First-principles data

Calculations on an atomic O adsorbate on the (110)-oriented surface of RuAl (ruthenium aluminide) in Pm-3m, No. 221 (unreconstructed, with the step along [1-11], on the vicinal (5 4 -1) surface with terraces 10.9 Å wide, one O per 10.3 Å of step, with O at the step, bonded to 1 Al of the terrace, 1 Ru of the terrace and 1 Ru of the step's edge) with DFT (PBEsol) yield a height relative to the unrelaxed step edge of 1.02 angstrom, a signed horizontal distance from the ideal, unrelaxed step edge (downhill positive) of -1.70 angstrom and a shortest oxygen-aluminum distance of 1.80 angstrom.
Calculations on an atomic P adsorbate on the (100)-oriented surface of Cu (copper) in Fm-3m, No. 225 (unreconstructed, with the step along [011], on the vicinal (9 -1 1) surface with terraces 11.4 Å wide, one P per 7.6 Å of step, with P at the step, bonded to 2 Cu of the step's edge and 2 Cu of the terrace) with DFT (PBEsol) yield a height relative to the unrelaxed step edge of 1.26 angstrom, a signed horizontal distance from the ideal, unrelaxed step edge (downhill positive) of -1.24 angstrom and a shortest phosphorus-copper distance of 2.22 angstrom.
With DFT (PBEsol), we obtain for adsorbed atomic C on the (110) surface of NiAl in Pm-3m (unreconstructed, with the step along [1-11], on the vicinal (5 4 -1) surface with terraces 10.5 Å wide, one C per 9.9 Å of step, with C at the step, bonded to 1 Ni of the step's edge, 1 Ni of the step's foot, 1 Al of the step's edge and 1 Al of the step's foot) a height relative to the unrelaxed step edge of -0.62 angstrom, a signed horizontal distance from the ideal, unrelaxed step edge (downhill positive) of 0.92 angstrom and a shortest carbon-nickel distance of 1.78 angstrom.
With DFT (PBEsol), we obtain for adsorbed atomic F on the (100) surface of TiN in Fm-3m (unreconstructed, with the step along [010], on the vicinal (501) surface with terraces 10.5 Å wide, one F per 8.4 Å of step, with F at the step, bonded to 1 Ti of the step's edge) a height relative to the unrelaxed step edge of 1.62 angstrom, a signed horizontal distance from the ideal, unrelaxed step edge (downhill positive) of 0.79 angstrom and a shortest fluorine-titanium distance of 1.82 angstrom.